DFT results

When SrAu4Sn (F-43m) is calculated with GGA-PBEsol, the shear modulus (Hill average) is 26.79 GPa, the Young's modulus (Hill average) is 73.90 GPa, the elastic constant C11 is 126.2 GPa, the elastic constant C12 is 89.91 GPa, the elastic constant C44 is 34.79 GPa and the Poisson's ratio (Hill average) is 0.379.
When Cd2Zn2STe3 (R3m) is calculated with r²SCAN, the shear modulus (Hill average) is 16.94 GPa, the Young's modulus (Hill average) is 45.33 GPa, the elastic constant C11 is 67.51 GPa, the elastic constant C12 is 34.90 GPa and the elastic constant C13 is 31.38 GPa.
When Ga6N2P3As (P3m1) is calculated with MACE-MPA-0 (machine-learned potential), the shear modulus (Hill average) is 35.88 GPa, the Young's modulus (Hill average) is 93.54 GPa, the elastic constant C11 is 127.0 GPa, the elastic constant C12 is 58.98 GPa, the elastic constant C13 is 47.17 GPa and the elastic constant C33 is 154.1 GPa.
We ran PET-MAD-S 1.6 (machine-learned potential) on BaCaP (P4/nmm) and found that its shear modulus (Hill average) is 22.77 GPa, its Young's modulus (Hill average) is 57.23 GPa, its elastic constant C11 is 70.23 GPa, its elastic constant C12 is 20.07 GPa, its elastic constant C13 is 26.20 GPa and its elastic constant C33 is 66.92 GPa.
When Po3Sb2 (R-3m) is calculated with PET-MAD-S 1.6+D3(BJ) (machine-learned potential), the shear modulus (Hill average) is 15.46 GPa, the Young's modulus (Hill average) is 41.50 GPa, the elastic constant C11 is 63.67 GPa, the elastic constant C12 is 27.30 GPa, the elastic constant C13 is 38.53 GPa and the elastic constant C33 is 58.15 GPa.
When CuNCO (Cm) is calculated with rVV10, the shear modulus (Hill average) is 5.81 GPa, the Young's modulus (Hill average) is 15.96 GPa, the Poisson's ratio (Hill average) is 0.373, the longitudinal speed of sound in a polycrystal is 2.959 km/s and the transverse speed of sound in a polycrystal is 1.332 km/s.
When BaAgSi6 (P4/mmm) is calculated with PET-OMat-S (machine-learned potential), the shear modulus (Hill average) is 21.62 GPa, the Young's modulus (Hill average) is 58.57 GPa, the elastic constant C11 is 104.5 GPa, the elastic constant C12 is 53.78 GPa, the elastic constant C13 is 41.60 GPa and the elastic constant C33 is 120.5 GPa.
When C9H14F6N2O4 (P2_1) is calculated with SevenNet-0+D3(BJ) (machine-learned potential), the shear modulus (Hill average) is 6.11 GPa, the Young's modulus (Hill average) is 15.42 GPa and the Poisson's ratio (Hill average) is 0.262.
When ilmenite CdSnO3 (R-3) is calculated with GGA-PBEsol, the shear modulus (Hill average) is 45.39 GPa, the Young's modulus (Hill average) is 123.2 GPa, the elastic constant C11 is 259.4 GPa, the elastic constant C12 is 137.9 GPa and the elastic constant C13 is 95.05 GPa.
When La4TiAsTe2 (P2/m) is calculated with MACE-MPA-0 (machine-learned potential), the shear modulus (Hill average) is 20.82 GPa, the Young's modulus (Hill average) is 53.89 GPa, the Poisson's ratio (Hill average) is 0.294, the longitudinal speed of sound in a polycrystal is 3.465 km/s, the transverse speed of sound in a polycrystal is 1.871 km/s and the elastic Debye temperature is 194.7 K.
We ran r²SCAN on RbCuC2 (P4/mmm) and found that its shear modulus (Hill average) is 15.55 GPa, its Young's modulus (Hill average) is 40.27 GPa, its elastic constant C11 is 27.89 GPa, its elastic constant C12 is 15.51 GPa and its elastic constant C13 is 0.81 GPa.
When MnFe5Pd2 (I4/mmm) is calculated with PET-OMat-S (machine-learned potential), the shear modulus (Hill average) is 27.33 GPa, the Young's modulus (Hill average) is 74.19 GPa, the elastic constant C11 is 196.7 GPa, the elastic constant C12 is 26.47 GPa, the elastic constant C13 is 73.07 GPa and the elastic constant C33 is 84.32 GPa.